crystal; system; functional; remark; continuum solvation contribution to ΔG‡ at 25 °C [kJ/mol]; thermal enthalpy correction to ΔG‡ (excluding ZPE) at 25 °C [kJ/mol]; entropy term (-TΔS) of the free energy barrier at 25 °C [kJ/mol]
the aqueous cleavage of the Hf-N bond of Hf(OH)3-NHHf(OH)3 (a cluster model of the oxidised surface of a nitride of Hf) by H3PO4; 3 further explicit waters, etchant at 1 mol/L, a path on which the metal first binds the new group; ωB97M-V/SMD//B3LYP-D4; "this method missed its lab check; another path, with a much lower barrier, may be taken instead; rough, as its top isn't a saddle; the metal has fewer neighbors than in many solids, so may react far more easily than its film; the metal may hold too few waters; ωB97M-V's barriers on metals are below measured ones; forms with a further bridge, which can be much lower, were left out"; -15.2; 3.1; -7.4